First-principles data

crystal	symmetry	system	method	remark	substitution energy [eV]
AlInO3	R32, No. 155	Pb_In center, 1 out of 8	r2SCAN+rVV10	doubtful: it includes the strain energy of another functional's geometry	3.21
double perovskite Ba2MgWO6	Fm-3m	Ta substituting for W, 1 in 4	PW91	doubtful: it includes the strain energy of another functional's geometry	-0.30
CSi7	R3, No. 146	Al_Si center (site 2 of 3), 1 out of 28	SevenNet-0 (machine-learned potential)	-	0.29
AlAsB2Sb2	P3m1, No. 156	Ge_As center, 1 out of 4	GGA-PBEsol	-	1.05
AlAs6Ga5	P3m1, No. 156	In_Ga center (site 2 of 5), 1 out of 15	GGA-PBEsol	-	0.31
AsLi4P3Zn4	P-43m, No. 215	Sn_As center, 1 out of 4	GGA-PBE	doubtful	2.06
CoNi3Si8	Cmmm	Au substituting for Ni (site 1 of 2), 1 in 6	SevenNet-0 (machine-learned potential)	-	1.75
AsFSr2	P4/mmm, No. 123	Te_As center, at a (001) biaxial strain of -3% (ordered structure's axes), site fraction 1/8	PET-OMat-S (machine-learned potential)	-	-0.14
Al3As2Sb	P3m1, No. 156	Te_As center (site 1 of 2), 1 out of 8	GGA-PBE	doubtful	0.91
Al2CuNi	P2/m, No. 10	Si_Al center (next to 6 Al, 2 Cu and 4 Ni), 1 out of 16	GGA-PBE	doubtful: it includes the strain energy of another functional's geometry	0.24
Ag3AuMg4	Im-3m, No. 229	Cd_Mg center, 1 out of 16	r2SCAN meta-GGA	-	0.39
ordered Cd0.5Hg0.5I2	P-4m2, No. 115	Te_I center (next to 2 Cd), 1 out of 16	PBE+D4	doubtful: it includes the strain energy of another functional's geometry	1.93
Ga3Al3AsSb5	P1	Te substituting for Sb (site 3 of 5), 1 in 10	r2SCAN meta-GGA	doubtful: it includes the strain energy of another functional's geometry	0.18
AuC2KN2	R-3, No. 148	Sr_K center (site 1 of 2), 1 out of 6	GGA-PBE	-	-0.41
Fe6PdPt	P4/mmm, No. 123	Ni_Pt center, 1 out of 4	GGA-PBE	-	0.58
As3GaIn2	P3m1, No. 156	Si_Ga center (site 1 of 2), 1 out of 6	SevenNet-0 (machine-learned potential)	-	0.75